Simulation summary

We ran r2SCAN on Nb1 O5 Ta1 (C2/m) (remark: doubtful: it includes the strain energy of another functional's geometry) and found that its E_mix (ref. Ta2O5 and Nb2O5, both Cmmm) is -0.262 meV per atom.